[r2SCAN] amorphous Hf41Si11N48 with one added V atom, atom relaxed after insertion at the largest voids, unweighted mean over sites (remark: a learned potential made the glass): Bader effective charge of V at the easiest hop's saddle, positive for electron loss = 0.98 e, atoms-in-molecules (AIM) volume of V at the saddle of the easiest diffusion jump = 12.7 Å3, local magnetic moment of V at the transition state of the lowest-barrier jump = 2.00 μB, distance between V and the closest neighboring atom at the saddle point of the lowest-barrier jump = 1.98 Å
[r2SCAN] Ru (P6_3/mmc, No. 194), (0001) cleavage through a layer of substitutional V on Ru sites, vanadium sheet concentration 3.95/nm², equivalent to 1 in every 4 primitive planar cells, neutral supercell, split at an interlayer distance of 2.13 Å and then relaxed, V on the exposed face (remark: r2SCAN probably overstates the clean faces' magnetism): partial charge on vanadium from Bader analysis = 1.06 e, shortest vanadium-ruthenium distance = 2.51 Å, height h_V above the highest host surface atom = -0.07 Å, μ(V) = 0.41 μB
[r2SCAN] an extra V atom in amorphous Ti35Al15N50, relaxed from the largest voids, mean over sites (remark: a learned potential made the glass): Bader effective charge of V at the easiest hop's saddle, positive for electron loss = 1.21 e, atoms-in-molecules (AIM) volume of V at the saddle of the easiest diffusion jump = 10.7 Å3, local magnetic moment of V at the transition state of the lowest-barrier jump = 1.80 μB, distance between V and the closest neighboring atom at the saddle point of the lowest-barrier jump = 1.99 Å
[r2SCAN] ScAl (Pm-3m, No. 221), vanadium diffusion via vacancies, substitutional on the Sc site, paired with V_Sc: net Bader charge of the V atom in the transition state = 0.22 e, magnetic moment of V at the transition state = 2.36 μB, transition-state relaxation volume = -8.6 Å3, closest V-Al contact in the saddle-point configuration = 2.75 Å, closest V-Sc contact in the saddle-point configuration = 3.06 Å
[r²SCAN on r²SCAN+rVV10 geometries] Si3N4(0001) (β phase, NH2: 6.0 nm⁻², NH: 6.0 nm⁻²), V atom (in C6H14O3V; bonded to 3 O, and to N of the surface) of the adsorbed product of the step N-H* + VO(OiPr)3 → N-VO(OiPr)2* + iPrOH, areal coverage of 0.67 per square nanometer (remark: the product may have lower forms; less sure, as electrons probably drifted into a level that the hole pulls down): V Bader charge (core-hole state, incl. hole charge) = 1.81 e, ΔN_Bader of the adsorbate (core-hole state minus ground state, overestimates charge transfer) = 0.57
[r2SCAN] MoSi2 (I4/mmm, No. 139), vanadium diffusion via vacancies, substitutional on the Mo site, paired with V_Mo: vanadium Bader net charge in the minimum-energy state = 0.84 e, local magnetic moment on V in the most stable configuration = 0 μB, relaxation volume in the lowest-energy state = -5.4 Å3, closest V-Si contact in the lowest-energy structure = 2.55 Å, closest V-Mo contact in the lowest-energy structure = 3.20 Å